formula & space group & case & theory & result & expt. \\
\hline
Ti5ON4 & I4/mmm & - & PBE & bulk modulus 263 GPa & - \\
Hg$_{2}$B$_{2}$O$_{5}$ & C2/c & - & r²SCAN+rVV10 & ρ$_{calc}$ 7.05 g/cm^3; atomization energy per atom 4.73 eV/atom & - \\
Na$_{3}$MgNbO$_{5}$ & P1 & - & r2SCAN & total magnetic moment per atom 0.00 μ_B/atom & - \\
UIrGe$_{2}$ & Immm & - & r2SCAN & ρ$_{calc}$ 12.40 g/cm^3; energy relative to competing phases -66 meV atom⁻¹; atomization energy per atom 5.73 eV/atom; electronic DOS g(E$_{F}$) 0.60 per eV per atom & - \\
La$_{2}$NiO$_{4}$ & I4/mmm & - & r²SCAN+U+rVV10 & ρ$_{calc}$ 7.11 g/cm^3; energy relative to competing phases 6 meV atom⁻¹ & La2NiO4 (Fmmm): density 7.02 g/cm³ (powder, 298 K, from literature cell parameters, X-ray density) \\
Br₂F₂Th & Cmcm, orthorhombic & - & r²SCAN+rVV10 & total magnetic moment per atom 0.00 μ_B/atom & - \\
Ta$_{3}$Re$_{2}$Ir & P$\bar{3}$m1 & - & PBE, from the elastic constants & longitudinal sound velocity v$_{l}$ (polycrystalline average) 4.58 km s⁻¹; v$_{t}$ (polycrystal) 2.17 km s⁻¹; Debye characteristic temperature from elastic data 284 K & - \\
K2HgGeS4 & I-42m & - & HSEsol & computed energy band gap 3.28 eV & - \\
nickel(II) orthosilicate spinel & - & - & r2SCAN & total magnetic moment per atom 0.00 μ_B/atom & - \\
RbRhHg$_{4}$ & P4/mmm & - & r2SCAN & total magnetic moment per atom 0.00 μ_B/atom & - \\
Mn3CoPd2As3 & Amm2 & - & r2SCAN & E$_{f}$ -0.38 eV/atom & - \\
perovskite-type ScRh$_{3}$B & - & compare: mixture & PBEsol & DFT energy gap at the PBEsol level 0.00 eV & - \\
TiNi$_{4}$Te & F$\bar{4}$3m & - & r2SCAN & total magnetic moment per atom 0.33 μ_B/atom & - \\
YbAgBi & P63mc & - & r²SCAN+rVV10 & total magnetic moment per atom 0.00 μ_B/atom & - \\
FeAsO$_{4}$ (ferric arsenate) & Cmcm & - & r²SCAN+U & computed energy band gap 2.30 eV & - \\
vacancy-ordered double perovskite rubidium hexachlorozirconate & - & - & r2SCAN & energy relative to competing phases -124 meV atom⁻¹ & - \\